compound & space group & system & experiment & functional & remark & heat of formation [eV atom⁻¹] \\
\hline
MgNiCr$_{4}$O$_{8}$ & No. 216 & - & - & rSCAN & doubtful: it includes the strain energy of another functional's geometry & -2.29 \\
WMo & Cmmm & - & - & PET-OMat-S (machine-learned potential) & - & 0.00 \\
SrHfS$_{3}$ & No. 99 & - & - & PET-OMAD-S+D3(BJ) (machine-learned potential) & - & -1.87 \\
Si$_{3}$GePd$_{2}$ & No. 22 & - & - & PET-OMat-S (machine-learned potential) & doubtful: it relaxed to a cell whose proportions differ from the given one's by over 8% & -0.01 \\
MnFe$_{2}$CoNi$_{12}$ & No. 166 & - & - & DFT-r2SCAN & - & -0.12 \\
InNbP$_{2}$Br$_{2}$ & No. 10 & - & - & PBE+D3(BJ) & - & -0.21 \\
BiSb$_{3}$Se$_{6}$ & - & 2D sheet & - & LAK & doubtful: it includes the strain energy of another functional's geometry & -0.19 \\
AuInSn3 & Cc & - & - & revPBE & doubtful: it includes the strain energy of another functional's geometry & -0.06 \\
WAs & No. 186 & - & - & DFT-r2SCAN & - & 0.50 \\
tetragonal ordered MgS$_{0.25}$Se$_{0.25}$Te$_{0.5}$ & I4/mmm, no. 139 & - & - & DFT-PBE & - & -1.02 \\
zinc-blende InP & F-43m & - & formation enthalpy = -88.7 kJ/mol (298 K) & DFT (LDA) & - & -0.22 \\
AgNaS & No. 63 & - & - & PET-OMAD-S (machine-learned potential) & - & -0.57 \\
Sn$_{2}$Cd$_{2}$Se$_{3}$Te & No. 123 & - & - & DFT-PBEsol & - & -0.39 \\
PdTa2P3F3 & Cm & - & - & r²SCAN+rVV10 & - & -1.29 \\
Tl$_{2}$CrF$_{5}$ & No. 63 & - & - & PBE+U & - & -2.58 \\
Tb3Co4In7 & C2/m & - & - & DFT-PBE & - & -0.15 \\
TaSbO5 & Amm2 & - & - & RPBE & doubtful: it includes the strain energy of another functional's geometry & -1.82 \\
MgGdGa & No. 189 & - & - & DFT-PBEsol & - & -0.51 \\
Lu$_{4}$TiO$_{4}$Se$_{4}$ & No. 12 & - & - & MACE-MPA-0 (machine-learned potential) & - & -2.74 \\
TiMo & Pm-3m & - & - & LAK & - & 0.04 \\
Sn$_{3}$SiC$_{4}$ & No. 215 & - & - & DFT-PBEsol & doubtful: it includes the strain energy of another functional's geometry & 0.57 \\
CdSnO$_{2}$ & No. 99 & - & - & PBE+D3(BJ) & - & -1.02 \\
Au2In & P63/mmc & - & - & DFT-PBEsol & - & -0.11 \\
hexagonal ZnSe & - & - & ZnSe (F-43m): formation enthalpy = -38 kcal/mol (298 K) & DFT (LDA) & - & -0.68 \\